First-principles data

Calculations on Mn2FePb (P4/mmm) with MACE-MPA-0 (machine-learned potential) (remark: doubtful: it relaxed to a cell whose proportions differ from the given one's by over 8%) yield a formation enthalpy of 0.39 eV/atom.

Calculations on Mn5CoZn4 (P4/mmm) with r2SCAN+rVV10 yield a formation enthalpy of -0.16 eV/atom.

Calculations on HfWNbC3 (P3m1) with HSE (remark: doubtful: it includes the strain energy of another functional's geometry) yield a formation enthalpy of -0.55 eV/atom.

Calculations on CH7B3O (P-1) with rVV10 yield a formation enthalpy of -0.17 eV/atom.

Calculations on BiHf5N4 (C2/m) with GGA-PBEsol yield a formation enthalpy of -1.30 eV/atom.

With HSE, we obtain for LaScPtFeZn4 (Amm2) (remark: doubtful) a formation enthalpy of -0.38 eV/atom.

Calculations on FeNiPt6 (I4/mmm) with rSCAN (remark: doubtful: it includes the strain energy of another functional's geometry) yield a formation enthalpy of -0.20 eV/atom.

With SCAN, we obtain for AgZrP2 (P4/nmm) (remark: doubtful: it includes the strain energy of another functional's geometry) a formation enthalpy of -0.67 eV/atom.

Calculations on TaWIrRh5 (Amm2) with RPA@r2SCAN yield a formation enthalpy of -0.49 eV/atom.

Calculations on Ti5Ir6Cu (Immm) with r²SCAN yield a formation enthalpy of -0.85 eV/atom.

With rev-vdW-DF2, we obtain for YInCl6 (C2/c) a formation enthalpy of -1.86 eV/atom.

Calculations on MoReS4 (P-3m1) with r2SCAN+rVV10 (remark: doubtful: it includes the strain energy of another functional's geometry) yield a formation enthalpy of -0.72 eV/atom.

Calculations on Dy2CuGa (P4/mmm) with GGA-PBEsol (remark: not the ground state) yield a formation enthalpy of -0.38 eV/atom.

Calculations on CaV2In4 (I4/mmm) with GGA-PBEsol (remark: not the ground state) yield a formation enthalpy of -0.05 eV/atom.

With r²SCAN, we obtain for GeTl2S4 (C2/m) a formation enthalpy of -0.13 eV/atom.

With r²SCAN, we obtain for BaSrIr2O6 (P3m1) a formation enthalpy of -1.78 eV/atom.

With r²SCAN, we obtain for MgIr2O6 (Cmmm) a formation enthalpy of -1.32 eV/atom.

Calculations on ZrTa6Nb2 (P-3m1) with PET-OMat-S (machine-learned potential) yield a formation enthalpy of 0.05 eV/atom.

Calculations on YHg2Al2 (I4/mmm) with PET-MAD-S 1.6 (machine-learned potential) yield a formation enthalpy of -0.31 eV/atom.

With SOGGA11, we obtain for Hg4SSeTe2 (Ama2) (remark: doubtful: it includes the strain energy of another functional's geometry) a formation enthalpy of -0.21 eV/atom.

Calculations on V2Se3 (R-3c) with GGA-PBEsol (remark: not the ground state; doubtful) yield a formation enthalpy of -0.70 eV/atom.

Calculations on MgAl2Te4 (Ama2) with r²SCAN yield a formation enthalpy of -0.68 eV/atom.

Calculations on Ag3CuS2 (I41/a) with GGA-PBEsol yield a formation enthalpy of -0.07 eV/atom.

Calculations on La4Al3Cd (C2/m) with rev-vdW-DF2 yield a formation enthalpy of -0.39 eV/atom.